[r²SCAN + Boltzmann transport with a constant mean free path] IrIn₂ (space group Fddd), r2SCAN-relaxed structure, a < b < c (remark: this method missed its lab check; the bands' parts of the mean Hall coefficient nearly cancel, so unequal scattering could change even its sign): ordinary Hall coefficient R_0 at 295 K in a weak field parallel to a (negative for electron-like carriers) = -1.12 ×10⁻¹⁰ m³/C, ordinary Hall coefficient for B ∥ b and ω_cτ ≪ 1 at 295 K (R_H < 0 for electrons) = 3.96 ×10⁻¹⁰ m³/C, low-field ordinary R_H (295 K, H ∥ c) = 0.435 ×10⁻¹⁰ m³/C, 295 K ordinary Hall coeff. (low field, avg. over directions, − for electrons, + for holes) = 1.09 ×10⁻¹⁰ m³/C
[r²SCAN + Boltzmann transport with a constant relaxation time] BaSb₂ (space group P2₁/m), structure optimized with r2SCAN, axes chosen so that c > a > b (remark: this method missed its lab check on Hall coefficients for a constant mean free path; without dispersion, so weakly bound layers or chains may lie too far apart; its Fermi surface is small, so slight doping could change this greatly): 295 K ordinary Hall coeff. (low field, avg. over directions, − for electrons, + for holes) = -255 ×10⁻¹⁰ m³/C
[HSE06 + Boltzmann transport with a constant relaxation time] Nb₇B₆C₃ (space group Cmmm), relaxed using the r2SCAN functional, a the shortest axis and b the longest (remark: the same calculation in r2SCAN missed its lab check on Hall coefficients for a constant mean free path; so anisotropic that a polycrystal's value can lie far from the mean): ordinary Hall coefficient R_0 at 295 K in a weak field parallel to a (negative for electron-like carriers) = -10.6 ×10⁻¹⁰ m³/C, ordinary Hall coefficient for B ∥ b and ω_cτ ≪ 1 at 295 K (R_H < 0 for electrons) = -9.18 ×10⁻¹⁰ m³/C, low-field ordinary R_H (295 K, H ∥ c) = -5.73 ×10⁻¹⁰ m³/C, 295 K ordinary Hall coeff. (low field, avg. over directions, − for electrons, + for holes) = -8.51 ×10⁻¹⁰ m³/C
[LAK + Boltzmann transport with a constant relaxation time] PtBi2 (space group Pbca), r2SCAN structure, axes a < b < c (remark: the same calculation in r2SCAN missed its lab check on Hall coefficients for a constant mean free path; without dispersion, so weakly bound layers or chains may lie too far apart): ordinary Hall coefficient R_0 at 295 K in a weak field parallel to a (negative for electron-like carriers) = -15.6 ×10⁻¹⁰ m³/C, ordinary Hall coefficient for B ∥ b and ω_cτ ≪ 1 at 295 K (R_H < 0 for electrons) = -21.1 ×10⁻¹⁰ m³/C, low-field ordinary R_H (295 K, H ∥ c) = -13.6 ×10⁻¹⁰ m³/C, 295 K ordinary Hall coeff. (low field, avg. over directions, − for electrons, + for holes) = -16.8 ×10⁻¹⁰ m³/C
[r²SCAN + Boltzmann transport with a constant mean free path] MoPt₂Si₃ (space group Pmc2₁), relaxed using the r2SCAN functional, a the shortest axis and b the longest (remark: this method missed its lab check; the bands' parts of the mean Hall coefficient nearly cancel, so unequal scattering could change even its sign; so anisotropic that a polycrystal's value can lie far from the mean): ordinary Hall coefficient R_0 at 295 K in a weak field parallel to a (negative for electron-like carriers) = -3.29 ×10⁻¹⁰ m³/C, ordinary Hall coefficient for B ∥ b and ω_cτ ≪ 1 at 295 K (R_H < 0 for electrons) = 1.32 ×10⁻¹⁰ m³/C, low-field ordinary R_H (295 K, H ∥ c) = 1.06 ×10⁻¹⁰ m³/C, 295 K ordinary Hall coeff. (low field, avg. over directions, − for electrons, + for holes) = -0.305 ×10⁻¹⁰ m³/C
[r²SCAN + Boltzmann transport with a constant mean free path] YMgGa (space group P6̄2m), crystal structure from r2SCAN (remark: this method missed its lab check; the mean Hall coefficient's sign depends on the scattering that is assumed; the bands' parts of the mean Hall coefficient nearly cancel, so unequal scattering could change even its sign; so anisotropic that a polycrystal's value can lie far from the mean): ordinary Hall coefficient R_0 at 295 K in a weak field parallel to a (negative for electron-like carriers) = -75.3 ×10⁻¹⁰ m³/C, low-field ordinary R_H (295 K, H ∥ c) = 93.3 ×10⁻¹⁰ m³/C, 295 K ordinary Hall coeff. (low field, avg. over directions, − for electrons, + for holes) = -19.1 ×10⁻¹⁰ m³/C
[LAK + Boltzmann transport with a constant relaxation time] B2 LuMg (space group Pm-3m), r2SCAN structure (remark: the same calculation in r2SCAN missed its lab check on Hall coefficients for a constant mean free path; the mean Hall coefficient's sign depends on the scattering that is assumed): weak-field ordinary Hall coefficient at 295 K = -0.676 ×10⁻¹⁰ m³/C
[LAK + Boltzmann transport with a constant mean free path] YGa₆ (space group P4/nbm), crystal structure from r2SCAN (remark: the same calculation in r2SCAN missed its lab check; so anisotropic that a polycrystal's value can lie far from the mean): ordinary Hall coefficient R_0 at 295 K in a weak field parallel to a (negative for electron-like carriers) = -5.18 ×10⁻¹⁰ m³/C, low-field ordinary R_H (295 K, H ∥ c) = 0.296 ×10⁻¹⁰ m³/C, 295 K ordinary Hall coeff. (low field, avg. over directions, − for electrons, + for holes) = -3.36 ×10⁻¹⁰ m³/C